First-principles data

With r²SCAN, we obtain for the tetragonal Y₄ZrN₅(100) surface (I4/m, no. 87) (top layer a half-occupied layer of ZrN, then YN) a surface energy of 1.74 J/m².
With r²SCAN+U, we obtain for the CoCr₂O₄ spinel(111) surface (top layer a half-occupied layer of Cr, then Co) a surface energy of 2.14 J/m².